With PBE, we obtain for GaSb (space group F-43m) (on the lattice of InSb) a bulk modulus B_0 of 14 GPa. In the lab, unstrained GaSb (zincblende, F-43m) shows a bulk modulus of 56.3 GPa.